Simulation summary

## In4AlP3As2(11-20) surface (R3m, rhombohedral), 6.2 Å film
DFT-PBE results
calculated band gap: 0.53 eV

## rubidium carbonate (Rb2CO3) (P6_3/mcm, hexagonal), (10-11)-oriented surface, 6.1 Å film
DFT-r2SCAN results
CBM depth below vacuum: 0.38 eV

## In2PAs (Pmm2, orthorhombic), neutral missing As atom, under +1% of biaxial strain in the (100) plane ({110} on the underlying cubic axes), 32-atom cell
DFT-PBE results
calculated HOMO-LUMO gap: 0.000 eV

## ZrSeTe (P3m1), sheet, 1 layer
DFT (LDA) results
D(E) averaged from about 0.2 eV below to about 0.2 eV above EF: 0.275 states/eV per atom